DFT results

Co6Cu2FeNi in Amm2; DFT (PBEsol); volume: 10.6 Å³/atom
Ca2CoZn2 in Immm; PET-OMat-S (machine-learned potential) (remark: without LO-TO splitting); highest zone-center phonon frequency: 239 cm-1
ordered Zn0.2Hg0.8S0.8Se0.2 in P1; N12 (remark: doubtful: the gap is so narrow that the bands may be crossed or inverted); computed band gap: 0.02 eV
SnIn4Se7 in P-3m1; r2SCAN+rVV10; density: 6.080 g/cm³; mean distance to the nearest neighbour: 2.753 Å; lattice constant a: 4.002 Å; lattice constant c: 22.26 Å; mean distance from the Se site to its first shell of neighbours: 2.835 Å
IrNi6Au in P4/mmm; PBEsol+DMFT; largest lasting moment of a d shell in the paramagnet: 0.371 μB; largest instantaneous moment of a d shell: 1.058 μB; mass enhancement of the quasiparticles: 1.855
MoCo3Si5 in I-4m2; DFT (PBEsol); lowest optical phonon at the zone centre (negative if imaginary): 141.7 cm⁻¹
BaPbO2 in P4/mmm; MACE-MPA-0 (machine-learned potential); shear modulus (Hill average): 34.63 GPa; Young's modulus (Hill average): 90.41 GPa; elastic constant C11: 118.3 GPa; elastic constant C12: 59.10 GPa; elastic constant C13: 49.54 GPa; elastic constant C33: 145.1 GPa
TiNbC in P-3m1, P-3m1 site ordering, fraction of unlike pairs = 25%; HSE06 hybrid DFT; computed band gap: 0.00 eV
Pt2Al3 in P-3m1, +1.2% uniaxial strain along [0001]; DFT-LDA; density of states within about 0.2 eV of the Fermi level: 0.168 states/eV per atom; energy relative to the unstrained cell: 1.814 meV/atom; uniaxial stress, positive in tension: 3.076 GPa
ordered Hf0.25Ti0.75O2 in Immm, +0.8% [100] uniaxial strain; GFN1-xTB (tight binding); volume: 9.7 Å³/atom
Au2HgSiSTe3 in Cm; TASK; hole mass (harmonic mean over directions): 0.193 m_e
CdHgZnS3 in P3m1; MACE-MPA-0 (machine-learned potential) (remark: without LO-TO splitting); highest zone-center phonon frequency: 301 cm-1
titanium disulphide in C2/m; MACE-MPA-0 (machine-learned potential) (remark: doubtful: it includes the strain energy of another functional's geometry); formation energy: -1.27 eV/atom; vs observed: TiS2 (hexagonal, P-3m1): formation enthalpy = -407.1 kJ/mol (298 K)
MgCd2ZnTe4 in R3m, -2.25% biaxial strain in the (0001) plane, other dimensions held; AK13; computed smallest direct gap: 1.974 eV
Co3Ni7 in C2/m; OFR2 (remark: doubtful: it includes the strain energy of another functional's geometry); formation energy: 0.00 eV/atom
antiperovskite Ca3SnO, -0.75% [111] uniaxial strain; WC; energy relative to the unstrained cell: 0.500 meV/atom; uniaxial stress, positive in tension: -0.992 GPa
RuCoSi4 in R-3m, 5 GPa; DFT (PBEsol); volume: 13.3 Å³/atom
SrCoGaO6 in P312; r2SCAN meta-GGA; computed band gap: 0.00 eV
SrMoFeP2 in I-4m2; r2SCAN meta-GGA; formation energy: -0.76 eV/atom
magnesium germanium diphosphide in I-42d, +1% (001) biaxial strain; SCAN; hole mass (harmonic mean over directions): 0.296 m_e; energy relative to the unstrained cell: 1.113 meV/atom; mean in-plane stress, positive in tension: 0.826 GPa
MnAg8Cu2 in C2/m; HSE06 hybrid DFT; density of states within about 0.4 eV of the Fermi level: 0.246 states/eV per atom; spin polarisation near the Fermi level: -5.97 %; largest spin moment on one atom: 4.602 μB
WMo2O8 in P-3m1, +2% biaxial strain in the (001) plane; HSE06 hybrid DFT; density of states within about 0.4 eV of the Fermi level: 0.212 states/eV per atom
BeZn3Te3S in R3m; PET-OMAD-S (machine-learned potential); lowest optical phonon at the zone centre (negative if imaginary): 55.93 cm⁻¹
La2Pd2Ag in Cmmm; CHGNet 0.3.0 (machine-learned potential); volume: 24.9 Å³/atom
Ac2HfN2S2 in I4/mmm, ε = +3% along [001], all other strain components zero; HSE06 hybrid DFT; computed band gap: 2.01 eV
CsKCdPb in Ama2; r2SCAN meta-GGA; volume: 43.5 Å³/atom
C5H4N2O2 in P21/m, at 1 GPa; DFT-LDA; computed smallest direct gap: 2.586 eV
Ni6Cu2SnPb11 in Pm; MACE-MPA-0 (machine-learned potential); bulk modulus: 60 GPa
C14H16Cu2N8S4 in P-1; HLE16; net magnetic moment: 0.05 μB/atom
Zn2Al in C2/c; r2SCAN meta-GGA; volume: 15.3 Å³/atom
Sc3Ni2Hg in P4/mmm; DFT-LDA; volume: 16.5 Å³/atom
disilver carbonate in P2_1/m; HSE06 hybrid DFT; computed smallest direct gap: 2.713 eV